DFT results

Ag<sub>2</sub>MgSr<sub>2</sub>Ba (space group No. 107) was studied in HISS, where its theoretical band gap equals 0.00 eV.